* Pt2MoO7 (space group P2_1/c, monoclinic), temperature: 1600: PET-MAD maximum minus minimum axial CTE (300–1600 K, uMLIP MD) 1.5 ppm/K